First-principles data

CoCuSn2 (P-6m2), (11-20) surface, 4.0 Å film; PBEsol; mean distance to the nearest neighbour 2.496 Å; distance between the film's outermost nuclei 2.975 Å; shortest distance between two atoms 2.459 Å
orthorhombic W4Mo4Cr(100) (Fmmm), t_film = 8.8 Å; r2SCAN; mean distance to the nearest neighbour 2.624 Å; distance between the film's outermost nuclei 6.567 Å; shortest distance between two atoms 2.548 Å
monoclinic TiPtSe4 (C2/m), nanosheet, 3-layer slab; HSE06+D3; mean distance to the nearest neighbour 2.464 Å; height between the outermost atoms 15.49 Å; mean spacing of the layers 6.093 Å
orthorhombic SrCaHgAs2(010) (Cmc21), t_film = 17.0 Å; HSE06; mean distance to the nearest neighbour 2.835 Å; distance between the film's outermost nuclei 14.91 Å; shortest distance between two atoms 2.630 Å